ordered Hf0.75Zr0.25O2 [I-42m], -1% biaxial strain in the (001) plane
functional: PBEsol
total energy per atom referenced to zero strain: 4.102 meV per atom
average in-plane normal stress (+ tensile, − compressive): -6.054 GPa